At the HSE06 hybrid DFT level, an In atom (bonded to 4 O at 2.08 to 2.14 Å and 1 Cl at 2.57 Å; bonded to the added Cl; 0.6 Å into the amorphous InGaZnO4 from the interface) at an O vacancy with added Cl (charge +1; 1.5 Å into the amorphous InGaZnO4 from the interface) in a stack of amorphous SiO2 on an amorphous InGaZnO4 substrate (remark: one small model of the interface) shows an intrinsic-atomic-orbital (IAO) charge of In (ground state) of 1.21 e.
According to PBE0-D3(BJ) on r²SCAN+rVV10 geometries, the reaction Ga-O + HBr → Ga-Br + H-O of one molecule with one Ga-O bond in vitreous InGaZnO4 (reaction at Ga in 4-fold O coordination, cleaving a representative 1.84 Å bond to O that is linked to 2 Ga and 1 Zn at 118° and 122° to the cleaved bond) (remark: a learned potential made the glass) has a calculated gap of the cell at Γ (before the molecule comes) of 3.24 eV.
According to r2SCAN meta-GGA, an iron-for-aluminum substitution (Fe(Al)) in α-aluminum oxide (+1 charge state with 2 unpaired e⁻) has a displacement of Fe from the lattice site of 0.07 Å.
According to r²SCAN+rVV10, a freestanding (111)-oriented ZrO2 thin film 6 cation layers thick, cut from the ferroelectric orthorhombic Pca2_1 phase (P along c, +P face capped with 1 OH⁻ and −P face with 1 H⁺, 2 Y substituting Zr plus 1 O vacancy per 46 Å² cell, dopants at the film center) (remark: not checked against measurements; sensitive to the arrangement of H; its sign can depend on which middle layer the dopants took) has a change on doping in the vacuum-level step (polarization's positive face minus polarization's negative face) of 0.60 eV.
At the RPBE//r²SCAN+rVV10 level, the reaction H(g) + SiH2Cl* → SiH2* + HCl(g) (abstraction by a radical) at a surface C atom on otherwise H-terminated diamond (111) surface (H on an adjacent C, 0.88 nm² surface cell) (remark: r2SCAN+rVV10 missed its lab check on barriers) shows an activation barrier (from the adsorbed state) of 0.25 eV, a transition-state energy (relative to the separated reactants) of 0.33 eV, a reverse barrier (from the adsorbed products) of 0.63 eV and an overall barrier (largest rise from any state to a later one, desorption included) of 0.33 eV.
At the RPBE//r²SCAN+rVV10 level, the ligand transfer O* + WOF4 → O-WOF3* + F*, which hands F to a top Si atom (originally bonded to 4 O) on a-SiO2 carrying 1.4 free OH nm⁻² (simulation cell with a 1.45 nm² cross-section parallel to the surface) (remark: not checked against measurements; one patch of a glass that a learned potential made; the site is in a strained three-membered ring; the surface is metastable, as it has a lower form) shows an adsorption energy before reaction (negative if bound) of 0.32 eV, a reaction energy (from the separated reactants to the product) of -1.06 eV and a reaction energy (from the separated reactants to the product, at the best site found) of -0.86 eV.
At the r²SCAN+rVV10 level, a WSSe/WSSe bilayer in AbA AbA stacking whose lower layer has its Se side up and upper layer its Se side down, sequence S-W-Se then Se-W-S from the bottom (under a normal load of 1 GPa, stacking sequence read from the bottom, uppercase = anion) (remark: not checked against measurements) shows an energy (enthalpy) relative to AbA BcB stacking of 92.73 meV per unit cell and an interlayer spacing between the facing atomic planes of 3.731 Å.
According to HSE06-D3(BJ)//r²SCAN+rVV10, the reaction La(NMe2)* + 2 Cl* → La vacancy + LaCl2(NMe2)(g) at a top La atom (originally bonded to 8 Cl) on LaCl3(10-10) (1.96 nm² cell) (remark: not checked against measurements) has a desorption energy of the etch product of 4.84 eV.
At the r²SCAN+rVV10 level, the band of the Si-H stretch of SiH bonded to three Si (4 modes per cell) beside the reacting site before the step SiCl4(g) → SiCl3* + Cl* (at two bonded surface atoms (bare Si and bare Si)) on otherwise H-saturated Si(110) surface (cell covering 1.3 square nanometres) (remark: not checked against measurements) shows an infrared intensity (per cell, field normal to the surface) of 37 km/mol.
At the r²SCAN ΔSCF on r²SCAN+rVV10 geometries level, a Pt atom (in C2H6Pt; bonded to 2 C, and to 2 Si and 2 Ni of the surface) of reacted Pt(MeCp)Me3 (split into C2H6Pt (on Ni and Si), C6H7 (on Ni and Si) and CH3 (on Si)) on clean (010)-oriented NiSi surface (Pnma convention, b shorter than a and c) (surface coverage 0.89 nm⁻²) (remark: its lab check passed, but had no case like this; the thin slab distorts; the surface is metastable, as it has a lower form; its calibration, in a metal, may not carry over; other products may be lower; less sure for a transition metal in a compound) shows a core-level Pt 4f7/2 binding energy (from the Fermi level, calibrated to one measured line) of 72.22 eV.
At the LC-ωPBE-D3(BJ)/SMD//B3LYP-D4 level, the Sc-O hydrolysis step in acidic wet etching of Sc2O3 (modeled by the ScCl2(H2O)-OSc(OH)2(H2O) cluster) with aqueous H3O⁺ (3 additional explicit water molecules, 1 M etchant, hydrolysis) (remark: this method missed its lab check; includes the metal's uptake of water; the metal may hold too few waters; forms with a further bridge, which can be much lower, were left out) shows a Gibbs energy of the reactant complex relative to the separated reactants (25 °C) of -133.5 kJ/mol, a Gibbs energy of the transition state relative to the separated reactants (Sc-O breaks, 25 °C) of -77.2 kJ/mol and a Gibbs energy of the product complex relative to the separated reactants (25 °C) of -94.9 kJ/mol.
At the ωB97M-V//ωB97X-D3(BJ) level, the gas-phase protolysis In(CH3)3 + (CH3)2NNH2 → In(CH3N(CH3)NH)(CH3)2 + CH4 (remark: this method missed its lab check on activation energies) shows an activation enthalpy at 298 K (from separated reactants, singlet path) of 60.9 kJ/mol.
At the PBEsol on rescaled r²SCAN geometries level, a free-standing 1.12 nm thick (110) film of W (space group Im-3m) (5 atomic layers, with 7 F atoms/nm² adsorbed in an ordered layer on the top face, 300 K, current along [1-1-1]) (remark: not checked against measurements) shows a ballistic conductance per width (Fermi level shifted by -0.2 eV) of 13.7 G₀/nm, a ballistic conductance per width (Fermi level shifted by -0.1 eV) of 13.6 G₀/nm, a ballistic conductance per width (Fermi level shifted by +0.1 eV) of 15.3 G₀/nm and a ballistic conductance per width (Fermi level shifted by +0.2 eV) of 16.1 G₀/nm.
At the r2SCAN meta-GGA level, C interstitial near the interface of SiO2 on both c-plane faces of 4H-SiC (model no. 3) (3.6 Å into the 4H-SiC from interface 2, the C face, (000-1), of 4H-SiC against SiO2, bonded to 1 C + 3 Si at charge +2, bonded to 1 C + 3 Si at charge -2, Fermi level at the VBM of 4H-SiC, against graphite) (remark: one site in one model; not checked against measurements) shows a formation energy (charge +2) of 4.15 eV, a formation energy (charge +1) of 4.62 eV and a formation energy (charge 0) of 5.83 eV.
According to HISS, a defect pair of a magnesium-for-indium substitution and an indium vacancy (Mg(In)–V(In)) in bixbyite indium(III) oxide (space group Ia-3) (In sites with 6 O ligands, mean bond length 2.18 Å, and 6 O ligands, mean bond length 2.19 Å, net spin moment 3 μB when the charge is +1 and 2 μB when it is 0) (remark: the same atoms are lower as another defect; this method missed its lab check) has a transition level above valence band (+1/0) of 1.24 eV and a transition level below conduction band (+1/0) of 2.30 eV.
At the r2SCAN meta-GGA level, amorphous Ni60Nb40 with one added Ge atom (inserted into the largest voids, then relaxed, average over sites) (remark: a learned potential made the glass) shows a Bader charge of Ge (at the easiest hop's saddle) of -0.37 e, a Bader volume of Ge (at the easiest hop's saddle) of 15.2 Å³, a magnetic moment of Ge (at the easiest hop's saddle) of 0 μB and a distance from Ge to its nearest atom (at the easiest hop's saddle) of 2.23 Å.
At the r2SCAN meta-GGA level, an O atom (bonded to 1 In and 2 Ga; 3.68 Å from the defect) at interstitial H (charge -1; as H on metal; nearest metals Ga at 1.8 Å, In at 2.0 Å, In at 2.7 Å, Ga at 3.2 Å and In at 3.4 Å) in amorphous In-Ga oxide (In:Ga = 1:2) (remark: not checked against measurements; a learned potential made the glass; usually not the lowest form at this charge; without the cell's charged background, about 0.2 eV higher per unit of positive charge; with the core hole its sign may differ) shows an initial-state O 1s binding-energy shift (relative to its element's mean in the defect-free film) of 0.10 eV and an initial-state O 1s binding-energy shift (relative to the same atom without the defect) of -0.04 eV.
At the optB88-vdW//rev-vdW-DF2 level, AlI3 adsorbed on Al-terminated γ-TiAl(110) precovered with 17.5 Al per nm² (1.37 nm² of surface per periodic cell) (remark: the same calculation in rev-vdW-DF2 missed its lab check on clean surfaces) shows an adsorption energy (negative if bound) of -1.89 eV.
According to HSE06 hybrid DFT, a Tc-on-Hf substitution in m-HfO₂ (charge 0, spin 3/2, about C1 symmetry, nucleus: Hf with 7 O at 2.05 to 2.27 Å, 3.35 Å from the atom with the most spin) (remark: hardly checked against measurements for such a metal; the isotropic part lacks core polarization) has a principal ¹⁷⁷Hf hyperfine value (smallest in size) of 5.94 MHz, a principal ¹⁷⁷Hf hyperfine value (middle in size) of 6.35 MHz and a principal ¹⁷⁷Hf hyperfine value (largest in size) of 7.22 MHz.
According to HSE06 ΔSCF on r²SCAN geometries, O on C's site next to S on C's site in 4H-SiC (space group P63mc) (4H polytype, charge +2, on the C site with 4 Si at 1.89 Å, atom: Si with 2 C at 1.87 to 1.88 Å, 1 O at 1.95 Å, 1 Si at 2.41 Å and 1 S at 2.46 Å, 2.0 Å from the defect) (remark: such values missed their lab check; the frozen core may make Si's shifts 10 to 20% too large) has a core-level Si 2p binding-energy shift (relative to the same site in the perfect crystal) of 1.32 eV and a core-level Si 2p binding-energy shift (relative to the mean over Si's sites in the perfect crystal) of 1.34 eV.
According to r²SCAN on r²SCAN+rVV10 geometries, one He atom in vitreous Ta3N5 (at one cell's bottleneck, in a ring of 4 Ta and 4 N atoms, centred 1.66 Å from the nearest atom of the undisturbed glass, closest contact He to N 1.94 Å) (remark: not checked against measurements; a learned potential made the glass) has a barrier to permeation (highest point of the easiest path through the glass, relative to the free gas) of 2.01 eV.
According to TASK, an O vacancy with added 2 F near the interface of SiO2 on Si0.75Ge0.25(001) strained to Si (d_int = 0.4 Å (in a-SiO2, from interface #1)) (remark: one site in one model; shallow levels aren't counted) has a stable charge across the gap of Si0.75Ge0.25 of 0.00 e.
According to RPBE//rev-vdW-DF2, atomic O adsorbed on Mo(321) precovered with 3.0 (CH3)3CN per nm² (1.67 nm² cell) (remark: the same calculation in rev-vdW-DF2 missed its lab check on clean surfaces; the layer has a lower arrangement that the search missed; the search may have missed a lower arrangement of the layer) has a formation energy (against H2O(g) and H2(g)) of -1.27 eV.
According to r²SCAN ΔSCF on r²SCAN+rVV10 geometries, a surface Ti atom (bonded to 5 O, and to C of the adsorbate; 0.7 Å below the adsorbate-free surface's top heavy atom; one of 2 alike) beside intact adsorbed MgCp2 on pristine anatase TiO2(101) (surface coverage 0.86 nm⁻²) (remark: its lab check passed, but had no case like this; partly dissociated, with a bond stretched by over 18%; its calibration, in a metal, may not carry over; less sure, as electrons probably drifted into a level that the hole pulls down; less sure for a transition metal in a compound) has a core-level Ti 2p3/2 binding energy (from the vacuum level of the adsorbate-free surface, calibrated to one measured line) of 462.93 eV.
According to PBEsol ΔSCF on r²SCAN+rVV10 geometries, a C atom (in C12H29N3Ta; bonded to N and 3 C) of the adsorbed product of the step O-H* + Ta(NtBu)(NEt2)3 → O-Ta(NtBu)(NEt2)2* + HNEt2 on hydroxylated monoclinic ZrO2 (-111) facet with 4.5 μ-OH groups per nm² (surface coverage 0.75 nm⁻²) (remark: its lab check passed, but had no case like this; the product may have lower forms) has a core-level C 1s binding energy (from the vacuum level of the adsorbate-free surface, calibrated to one measured line) of 290.38 eV.
According to r²SCAN with half a core hole, an O atom (neighbours Ga at 1.84 Å (which has 4 O), Ga at 1.87 Å (4 O), Ga at 2.13 Å (6 O)) in non-crystalline In–Ga–Zn oxide with [In]:[Ga]:[Zn] = 1:4:1 (pristine, quenched model 8, 1 eV broadening, energies calibrated against the measured ZnO peak) (remark: such values missed their lab check; a learned potential made the glass) has a peak energy of the O K-edge absorption (5th of 5 peaks) of 544.6 eV.
At the PBEsol on HSE06 geometries level, an O vacancy with added 2 F (charge 0; 0.2 Å into the amorphous HfO2 from the interface; nearest its centre are F at 1.1 Å, F at 1.3 Å and Hf at 1.9 Å) in a stack of amorphous HfO2 on an amorphous InGa3Zn2O8 substrate (remark: atoms' shifts narrowly missed their lab check; one small model of the interface; includes a wider rearrangement of the stack; a lower structure may be missing) shows an initial-state O 1s binding-energy shift caused by the defect (one atom 2.9 Å from the defect's centre) of -0.08 eV, an initial-state O 1s binding-energy shift caused by the defect (one atom 3.0 Å from the defect's centre) of 0.06 eV, an initial-state Zn 2p binding-energy shift caused by the defect (one atom 3.1 Å from the defect's centre) of -0.29 eV, an initial-state O 1s binding-energy shift caused by the defect (one atom 3.2 Å from the defect's centre) of -0.01 eV, an initial-state O 1s binding-energy shift caused by the defect (one atom 3.3 Å from the defect's centre) of -0.23 eV and an initial-state Zn 2p binding-energy shift caused by the defect (one atom 3.3 Å from the defect's centre) of 0.11 eV.
At the rev-vdW-DF2//r²SCAN+rVV10 level, the removal of one surface atom as AgH(g) on Ag(111) surface carrying 20.8 adsorbed hydrogen atoms per nm², with no termination before adsorption (simulation cell with a 0.86 nm² cross-section parallel to the surface) (remark: not checked against measurements; a rebuilt layer, which a real surface needn't reach; an upper bound) shows a removal energy (at the easiest site found, with any ligands taken from the surface) of 2.52 eV.
At the RPBE level, a single Ru adatom at an A step (with a square microfacet) of Os(0001) shows an energy at the step's foot relative to the terrace of -1.240 eV.
At the r²SCAN ΔSCF level, a defect pair of a carbon-for-nitrogen substitution and a gallium-for-aluminum substitution (C(N)–Ga(Al)) in wurtzite aluminum nitride (charge -1, atom: C with 3 Al at 1.89 Å and 1 Ga at 1.92 Å, part of the defect) (remark: such values missed their lab check) shows a core-level C 1s binding-energy shift (relative to C on N's site at charge -1) of 0.31 eV, an initial-state part of the C 1s shift (relative to C on N's site at charge -1) of 0.37 eV and a final-state (screening) part of the C 1s shift (relative to C on N's site at charge -1) of -0.06 eV.
At the HSE06 ΔSCF on r²SCAN geometries level, a Zn atom (neighbours O at 2.01, 2.02, 2.04, 2.15 and 2.22 Å; nearest metal Ga at 2.96 Å; 3.84 Å from the defect) at an O vacancy (charge +2; the missing O was bonded to 1 In and 2 Ga; nearest metals Ga at 1.7 Å, In at 2.3 Å, Ga at 2.9 Å, Ga at 3.0 Å and In at 3.5 Å) in non-crystalline In–Ga–Zn oxide with [In]:[Ga]:[Zn] = 3:2:1 (remark: not checked against measurements; a learned potential made the glass; without the cell's charged background, about 0.2 eV higher per unit of positive charge) shows a core-level Zn 2p binding-energy shift (relative to its element's mean in the defect-free film) of 0.15 eV.
According to r2SCAN meta-GGA, Zn on Al's site at the As core of the 30° Shockley partial in aluminum arsenide (space group F-43m) (Burgers vector 1/6⟨112⟩, line along ⟨110⟩, glide plane (111), core structure: glide set, with its core atoms paired along the line, one defect per 16.1 Å of line) (remark: this method missed its lab check in Si; includes the potential of a charged line, which depends on the cell) has a binding energy to the dislocation (positive if they attract, Fermi level 0.69 eV above the valence band) of 0.39 eV and a binding energy to the dislocation (positive if they attract, Fermi level 1.05 eV above the valence band) of 0.39 eV.